{"formula": "amorphous mixed oxide of indium, gallium and zinc in the atomic proportions 1:1:4", "case": "O atom (bonded to 1 Ga and 3 Zn; 3.81 Å from the defect) at an O vacancy holding one H (charge -1; as H on metal; the missing O was bonded to 4 Zn; nearest metals Zn at 1.9 Å, Zn at 2.1 Å, Zn at 2.1 Å, Zn at 2.8 Å and Zn at 3.0 Å)", "xc": "LAK on r2SCAN geometries", "remark": "such values missed their lab check; a learned potential made the glass; it may ionize in a larger cell; metals trap two of the electrons, and in HSE06 such forms are almost never as stable as charge +1", "¹⁷O quadrupole coupling C_Q (eQV_zz/h) [MHz]": -1.41}
{"formula": "zinc-blende GaAs", "sg": "F-43m", "case": "Be on Ga's site, charge -1, no free-carrier scattering, 1e20 defects/cm³", "xc": "HSE06 (partly with r2SCAN force constants) + T-matrix and Boltzmann transport", "remark": "the same calculation in r2SCAN missed its lab check on dopants that give free carriers", "κ_lat at 300 K with the defects modeled as pure mass disorder [W m-1 K-1]": 37.7}
{"formula": "gas-phase ion-pair formation e⁻ + CoMe(CO)3 → Co(CO)3⁺ + CH3⁻ + e⁻", "xc": "PBE0-D3(BJ)//ωB97X-D3(BJ)", "remark": "not checked against measurements; a ground state's spin is unsure", "0 K thermochemical threshold energy [eV]": 8.85}
{"formula": "Ta(CH3)3Cl2(a) + H(a) → Ta(CH3)2Cl2(a) + CH4(a) on Al3Ta(110) (Al-terminated)", "xc": "rev-vdW-DF2", "remark": "this method puts whole depositions too far uphill; an adsorbed state has a lower form, perhaps behind a barrier", "ΔEr (each adsorbed species calculated separately) [eV]": -2.41}
{"formula": "gaseous difluorocarbene (CF2)", "case": "F atom (bonded to C; one of 2 alike), free molecule", "xc": "r2SCAN on r2SCAN+rVV10 geometries", "ground-state QTAIM charge of F [e]": -0.68, "F Bader charge (core-hole state, incl. hole charge) [e]": 0.07}
{"formula": "N1 Ta1", "sg": "P-6m2", "case": "vacancy-mediated Ti diffusion, on the Ta sublattice, in a pair with one Ta vacancy", "xc": "RPBE on r2SCAN geometries", "remark": "not checked against measurements", "solute–vacancy binding enthalpy at 0 K (positive when the pair is bound) [eV]": 0.08}
{"formula": "β-Ga2O3", "sg": "C2/m", "case": "Cr on Ga's site, on the Ga site with 6 O neighbours at a mean 2.00 Å, net spin 2 μB at charge +1 and 3 μB at charge 0", "xc": "DD-r2SCAN", "remark": "such values missed their lab check", "FWHM at 0 K of the luminescence from electron capture by a centre of charge +1 [eV]": 0.62}
{"formula": "amorphous HfO2 film surface with an areal OH density of 6.7/nm²", "case": "reaction O-[C3H9Si]* + Hf(NMe2)4 → O-Hf(NMe2)3* + [C3H9Si]NMe2 (Hf(NMe2)4 = tetrakis(dimethylamido)hafnium) at a full inhibitor layer of (diethylamino)trimethylsilane (bound by SiMe3(NEt2) + H* → SiC3H9* + C4H11N; 2.5 per nm²), 1.19 nm² surface unit cell", "xc": "r2SCAN+rVV10", "remark": "an unconfirmed saddle; one patch of a glass that a learned potential made; other bonds change too", "atoms-in-molecules (AIM) charge of the reacting O atom at the transition state [e]": -1.54, "atoms-in-molecules (AIM) charge of the reacting Si atom at the transition state [e]": 2.95, "atoms-in-molecules (AIM) charge of the reacting Hf atom at the transition state [e]": 2.47, "atoms-in-molecules (AIM) charge of the reacting N atom at the transition state [e]": -1.28}